Q: What does r²SCAN+U give for rhombohedral Ni(SO4)2 [R3, rhombohedral]?
A: The density-of-states mass of conduction electrons is 3.5 m_0, the effective conduction band density of states (300 K) is 1.6e+20 per cm³, the E(next same-spin CB) − E(lowest CB) is 0.20 eV, the energy distance to the bottom of the conduction band of opposite spin is 4.16 eV, the m_h* is 9.7 m_0 and the valence-band density-of-states effective mass is 11 m_0.

Q: What does r²SCAN+rVV10 give for NiB12H12 [C2/c]?
A: The density-of-states mass of conduction electrons is 8.4 m_0, the effective conduction band density of states (300 K) is 6.1e+20 per cm³, the E(next same-spin CB) − E(lowest CB) is 0.00 eV, the energy distance to the bottom of the conduction band of opposite spin is 3.70 eV, the m_h* is 4.4 m_0 and the valence-band density-of-states effective mass is 4.7 m_0.

Task: estimate the r²SCAN+rVV10 result for KCmTe4 [P4/nbm].
Answer: density-of-states mass of conduction electrons 2.2 m_0, effective conduction band density of states (300 K) 8.3e+19 per cm³, E(next same-spin CB) − E(lowest CB) 0.00 eV, m_h* 0.54 m_0, valence-band density-of-states effective mass 1.0 m_0 and N_v at 300 K 2.7e+19 per cm³

Q: What does r²SCAN+rVV10 give for triclinic Cu2AsBr5 [P1, triclinic]?
A: The density-of-states mass of conduction electrons is 3.0 m_0, the effective conduction band density of states (300 K) is 1.3e+20 per cm³, the energy offset of the second conduction band from the first is 0.91 eV, the m_h* is 2.6 m_0, the valence-band density-of-states effective mass is 3.2 m_0 and the N_v at 300 K is 1.4e+20 per cm³.

Q: What does r²SCAN give for PtGeO4 [P2/m]?
A: The density-of-states mass of conduction electrons is 0.97 m_0, the effective conduction band density of states (300 K) is 2.4e+19 per cm³, the energy offset of the second conduction band from the first is 2.55 eV, the m_h* is 1.5 m_0, the valence-band density-of-states effective mass is 3.3 m_0 and the N_v at 300 K is 1.5e+20 per cm³.

Q: What does r²SCAN give for monoclinic Rb2RuO2F4 [C2/m, monoclinic]?
A: The density-of-states mass of conduction electrons is 13 m_0, the effective conduction band density of states (300 K) is 1.2e+21 per cm³, the energy offset of the second conduction band from the first is 0.04 eV, the m_h* is 18 m_0, the valence-band density-of-states effective mass is 26 m_0 and the N_v at 300 K is 3.3e+21 per cm³.

Q: What does r²SCAN+rVV10 give for orthorhombic Cs2CoPd2S4 [Fmmm, orthorhombic]?
A: The density-of-states mass of conduction electrons is 2.6 m_0, the effective conduction band density of states (300 K) is 1.1e+20 per cm³, the E(next same-spin CB) − E(lowest CB) is 0.04 eV, the valence-band density-of-states effective mass is 13 m_0, the N_v at 300 K is 1.2e+21 per cm³ and the energy separation to the next valence band of the same spin is 0.09 eV.

Task: estimate the r²SCAN result for monoclinic BiMgVO5 [P21/c, monoclinic].
Answer: density-of-states mass of conduction electrons 8.6 m_0, effective conduction band density of states (300 K) 6.3e+20 per cm³, energy offset of the second conduction band from the first 0.00 eV, m_h* 4.5 m_0, valence-band density-of-states effective mass 9.6 m_0 and N_v at 300 K 7.4e+20 per cm³

Q: What does r²SCAN+rVV10 give for monoclinic Sr2(C2HO4)2(C2O4)·2H2O [P21/c, monoclinic]?
A: The density-of-states mass of conduction electrons is 5.0 m_0, the effective conduction band density of states (300 K) is 2.8e+20 per cm³, the energy offset of the second conduction band from the first is 0.00 eV, the m_h* is 7.7 m_0, the valence-band density-of-states effective mass is 12 m_0 and the N_v at 300 K is 1e+21 per cm³.

Task: estimate the r²SCAN+rVV10 result for KBa4As3O [I4/mcm].
Answer: density-of-states mass of conduction electrons 5.9 m_0, effective conduction band density of states (300 K) 3.6e+20 per cm³, energy offset of the second conduction band from the first 0.00 eV, m_h* 1.2 m_0, valence-band density-of-states effective mass 1.9 m_0 and N_v at 300 K 6.5e+19 per cm³

Q: What does r²SCAN give for rhombohedral La3PrZr4O14 [R-3m, rhombohedral]?
A: The density-of-states mass of conduction electrons is 1.1 m_0, the effective conduction band density of states (300 K) is 2.8e+19 per cm³, the energy offset of the second conduction band from the first is 0.54 eV, the m_h* is 1.8 m_0, the valence-band density-of-states effective mass is 6.1 m_0 and the N_v at 300 K is 3.7e+20 per cm³.

Q: What does r²SCAN+U give for triclinic V4O3F9 [P1, triclinic]?
A: The density-of-states mass of conduction electrons is 4.2 m_0, the effective conduction band density of states (300 K) is 2.2e+20 per cm³, the E(next same-spin CB) − E(lowest CB) is 0.27 eV, the energy distance to the bottom of the conduction band of opposite spin is 1.05 eV, the m_h* is 5.8 m_0 and the valence-band density-of-states effective mass is 6.2 m_0.